Q: What does r²SCAN+SOC give for Ca substituting for Mg in MgWRh6 (space group P4/mmm) (1 in 4)?
A: The substitution energy is 0.73 eV.

Task: estimate the SevenNet-0 (machine-learned potential) result for the point defect Vac_Al[0] in Al1 Cu2 Y3 (space group #123) (24-atom host supercell, chemical potentials taken from the elemental phases).
Answer: ΔEf 1.36 eV

Q: What does rev-vdW-DF2 give for the point defect Li_Mo in Mo1 N1 Ta1 (space group #129) (12.5% Li-doped)?
A: The density of states within about 0.4 eV of the Fermi energy is 0.364 states/eV per atom.

Q: What does HSE give for the point defect Vac_Sc[0] (6-fold site) in Co1 Sc2 Si2 (space group #12) (30-atom host supercell, chemical potentials taken from the elemental phases) (remark: doubtful: it includes the strain energy of another functional's geometry)?
A: The ΔEf is 3.19 eV.

Q: What does r²SCAN give for a Ba1 Cu1 Si1(100) slab (space group #129) (6.2 Å thick film)?
A: The density of states within about 0.2 eV of the Fermi energy is 0.571 states/eV per atom.

Q: What does BEEF-vdW give for the point defect Al_Ca[0] in Ag3 Al1 Ca2 Ga4 (space group #115) (30-atom host supercell, chemical potentials taken from the elemental phases) (remark: doubtful: it includes the strain energy of another functional's geometry)?
A: The ΔEf is 2.19 eV.

Q: What does GGA-PBEsol give for T′-La4Ni3O8?
A: The M_tot per cell is 1.976 μ_B and the highest spin magnetic moment among all atomic sites is 0.346 μ_B.

Q: What does rMS-RPBEl give for the point defect Ta_Zr in Al3 Au2 Hf2 Rh1 Zr1 (space group #38) (1 of 4 replaced)?
A: The density of states within about 0.4 eV of the Fermi energy is 0.499 states/eV per atom.

Q: What does GGA-PBEsol give for the point defect Vac_Sn[0] (next to 6 Co) in Co1 Cu1 Sn2 (space group #187) (32-atom host supercell, chemical potentials taken from the elemental phases)?
A: The ΔEf is 3.50 eV.

Q: What does HSE give for the point defect In_Hf[0] (13-fold site) in Hf6 In2 Pd1 (space group #189) (27-atom host supercell)?
A: The density of states within about 0.4 eV of the Fermi energy is 0.567 states/eV per atom.

Q: What does r²SCAN0 give for the point defect Se_Te (site 5 of 7) in Cd5 Te7 Zn2 (space group #160) (1 of 21 replaced)?
A: The theoretical largest spacing between adjacent energy levels near the Fermi level is 2.483 eV and the theoretical occupied-unoccupied gap is 2.483 eV.

Task: estimate the HSE result for B4 C2 S1 Se1 (space group #82).
Answer: volume per atom 9.2 Å^3/atom

Q: What does HSE give for the point defect Cd_Sn (next to 6 In and 6 Sn) in In7 Sn5 (space group #25) (1 of 15 replaced)?
A: The density of states within about 0.4 eV of the Fermi energy is 0.409 states/eV per atom.

Q: What does HSE12s give for the (10-11) surface of AlB2-type TiB2 (space group P6/mmm) (12.1 Å film)?
A: The density of states within about 0.2 eV of the Fermi energy is 0.186 states/eV per atom.

Q: What does HSE give for Sc substituting for Hf (site 2 of 2) in Hf3Ta2NbC6 (space group P-3m1) (1 in 9) (remark: doubtful)?
A: The substitution energy is 0.24 eV.

Task: estimate the GGA-PBEsol result for an Al3 Co4 Ni1(11-20) slab (space group #160) (6.5 Å thick film).
Answer: work function 4.31 eV

Q: What does HSE give for a thin film exposing the (010) face of Ag1 In5 (thickness ~13 Å, Pb replacing the outermost In atoms)?
A: The theoretical bandgap is 0.00 eV.

Q: What does PET-OMat-S (machine-learned potential) give for C1 N2 Zr3 (space group #187)?
A: The bulk elastic modulus is 223 GPa.

Task: estimate the HSE result for the point defect O_Si in C40 CrSi2 (space group #180) (1 of 18 replaced).
Answer: substitution energy 2.15 eV

Q: What does SevenNet-0 (machine-learned potential) give for Pd1 Pt1 Se2 Te2 (space group #7)?
A: The formation energy from the elements is -0.34 eV per atom.

Q: What does GGA-PBEsol give for the point defect Vac_Al[0] in Al1 Hf1 Pd6 (space group #123) (32-atom host supercell)?
A: The density of states within about 0.4 eV of the Fermi energy is 0.664 states/eV per atom.

Q: What does r²SCAN+rVV10 give for the (110) surface of HfPdAgIn (space group F-43m) (4.7 Å film)?
A: The work function is 4.23 eV.

Task: estimate the SG4 result for a Be1 S2 Se2 Zn3(11-20) slab (space group #160) (5.7 Å thick film).
Answer: theoretical bandgap 2.26 eV

Task: estimate the r²SCAN result for N substituting for S (site 2 of 3) in Li3PS4 (space group Pmn21) (1 in 16).
Answer: substitution energy 2.29 eV